DFT results

| Formula | Case | Theory | Remark | Local magnetic moment on the Cl atom in charge state -2, within its PAW sphere [μB] |
|---|---|---|---|---|
| zircon (O4SiZr) | Cl_i | r²SCAN | the spin is unsure; a lower state may be missing | -0.04 |